DFT results

F_O in W(001)/o-Hf0.5Zr0.5O2/W(001), 9.0 Å from the electrode's outer plane at interface 2, in the orthorhombic Hf0.5Zr0.5O2, at a site bonded to 1 Hf + 2 Zr, 7.5×10¹³ per cm² by DFT (r2SCAN) (remark: one site in one model; not checked against measurements) → formation energy at the electrode's Fermi level (against F2 molecules and O2 molecules) 0.26 eV
hydrogen transfer from cyclo[CH2CH2CH2CH2CH]* to the Sc/Si-terminated ScSi(010) surface (forming cyclo[CH2CH2CH2CHCH]* + H*, axes c < a < b) by RPBE//rev-vdW-DF2 (remark: not checked against measurements; the program warned about an electronic state) → reaction energy (each species adsorbed separately) 0.41 eV
silicon (space group Fd-3m), Mg interstitial at the 90° Shockley partial dislocation, Burgers vector 1/6⟨112⟩, line along ⟨110⟩, glide plane (111), core structure: glide set, with the double-period reconstruction, one defect per 15.4 Å of line by HSE06 on r2SCAN geometries (remark: not checked against measurements) → most stable charge state (at the core, Fermi level at mid-gap) 1 e, most stable charge state (in the bulk, Fermi level at mid-gap) 2 e, transition level above the bulk valence band (+2/+1, at the core) 0.52 eV, transition level above the bulk valence band (+1/0, at the core) 0.86 eV, transition level above the bulk valence band (+2/+1, in the bulk) 0.92 eV
4H-silicon carbide, Ag_i, net spin 1 μB at charge +2 and 0 μB at charge +1, in a metastable form at charge +1 by hybrid DFT (HSE06) (remark: such energies were too low in their lab check) → vertical emission energy if radiative (electron capture at charge +2) 2.27 eV, vertical photoionization energy (electron release from charge +1) 2.87 eV, vertical emission energy if radiative (hole capture at charge +1) 0.27 eV, vertical photoionization energy (hole release from charge +2) 0.87 eV
loss of one H atom from adsorbed CH3N(CH2)CH2 to the Al/Rh-terminated RhAl(110) surface, leaving CH3N(CH)CH2* and H* by harmonic transition-state theory on r2SCAN+rVV10//rev-vdW-DF2 (remark: the same calculation in rev-vdW-DF2 missed its lab check on barriers) → log10 of the forward rate constant in s⁻¹ (200 °C) 5.3, log10 of the forward rate constant in s⁻¹ (300 °C) 6.7, log10 of the forward rate constant in s⁻¹ (400 °C) 7.6, log10 of the backward rate constant in s⁻¹ (300 °C, per site at unit coverages) 4.7
amorphous In-Ga oxide (In:Ga = 1:1), In atom (bonded to 5 O; 3.34 Å from the defect) at interstitial H (charge -1; as H on metal; nearest metals Ga at 1.7 Å, In at 2.0 Å, Ga at 3.3 Å, In at 3.3 Å and In at 3.4 Å) by HSE06 on r2SCAN geometries (remark: such values missed their lab check, which had only other elements; a learned potential made the glass; usually not the lowest form at this charge) → quadrupole coupling C_Q of ¹¹⁵In -240 MHz
gas-phase reaction GeCl4 + H2O → GeCl3(OH) + HCl by PBE0-D3(BJ) (remark: not checked against measurements) → reaction enthalpy at 298 K 29.0 kJ/mol, reaction entropy at 298 K and 1 bar 21 J/(mol K)
V_N center near the BN (hexagonal)/MoS2 (monolayer) interface, 1.8 Å into the h-BN from interface 1, at a site bonded to 3 B by HISS (remark: one site in one model; shallow levels aren't counted) → stable charge across the gap of monolayer MoS2 1 e